## monoclinic Na₃YCl₆ in #14
r2SCAN meta-GGA results
crystal density: 2.46 g/cm^3
formation energy with respect to competing phases: 8 meV per atom
cohesive energy (E_coh): 3.83 eV/atom

## zircon LuVO₄
r2SCAN meta-GGA results
crystal density: 6.30 g/cm^3
formation energy with respect to competing phases: -196 meV per atom
cohesive energy (E_coh): 6.64 eV/atom
experiment: density = 6.23 g/cm³ (zircon type)

## Fe5Co4 in I4/mmm
r2SCAN meta-GGA results
crystal density: 8.33 g/cm^3
formation energy with respect to competing phases: 53 meV per atom
cohesive energy (E_coh): 4.85 eV/atom
N(E_F): 0.43 per eV per atom

## Zn3BeTe4 in P-43m
r²SCAN+rVV10 results
crystal density: 5.58 g/cm^3
formation energy with respect to competing phases: 12 meV per atom
cohesive energy (E_coh): 2.87 eV/atom

## rhombohedral Bi₂Te₃, without spin polarization
r²SCAN+rVV10 results
crystal density: 7.59 g/cm^3
cohesive energy (E_coh): 2.79 eV/atom
experiment: Bi2Te3 (R-3m): cohesive energy = 2.34 eV per atom (heats of formation); Bi2Te3 (tetradymite, R-3m): density = 7.73 g/cm³

## MnIr7 in Fm-3m
r2SCAN meta-GGA results
crystal density: 20.61 g/cm^3
cohesive energy (E_coh): 6.78 eV/atom

## cubic ScCo₂Sn in #225
r2SCAN meta-GGA results
crystal density: 7.78 g/cm^3
formation energy with respect to competing phases: -16 meV per atom
cohesive energy (E_coh): 4.55 eV/atom
N(E_F): 0.26 per eV per atom

## cubic SrCo₄As₁₂ in #204
revTPSS results
crystal density: 7.17 g/cm^3
N(E_F): 0.56 per eV per atom

## CsCl-type CaCd
r2SCAN meta-GGA results
crystal density: 4.55 g/cm^3
cohesive energy (E_coh): 1.95 eV/atom
N(E_F): 0.592 per eV per atom

## monoclinic ordered K₀.₂Na₀.₈Cl in #12
r²SCAN+rVV10 results
crystal density: 2.20 g/cm^3
formation energy with respect to competing phases: 18 meV per atom
cohesive energy (E_coh): 3.36 eV/atom

## ThPt3 in P63/mmc
r2SCAN meta-GGA results
crystal density: 18.01 g/cm^3
formation energy with respect to competing phases: 14 meV per atom
cohesive energy (E_coh): 6.89 eV/atom
N(E_F): 0.29 per eV per atom

## GeI3 in Pnma
r²SCAN+rVV10 results
crystal density: 4.40 g/cm^3
formation energy with respect to competing phases: 2 meV per atom
cohesive energy (E_coh): 2.38 eV/atom

## tetragonal SrC₂
r2SCAN meta-GGA results
crystal density: 3.24 g/cm^3
formation energy with respect to competing phases: 11 meV per atom
cohesive energy (E_coh): 5.81 eV/atom
experiment: density = 3.2 g/cm³ (tetragonal)

## orthorhombic Cr₃AlB₄ in #47
r2SCAN meta-GGA results
crystal density: 5.38 g/cm^3
formation energy with respect to competing phases: -4 meV per atom
cohesive energy (E_coh): 5.23 eV/atom
N(E_F): 0.20 per eV per atom

## monoclinic Mg₅P₈ in #12
r2SCAN meta-GGA results
crystal density: 2.57 g/cm^3
formation energy with respect to competing phases: 77 meV per atom
cohesive energy (E_coh): 3.26 eV/atom

## rhombohedral Ba₂MnB₆O₁₂ in #148
r²SCAN+U results
crystal density: 3.94 g/cm^3
formation energy with respect to competing phases: -2 meV per atom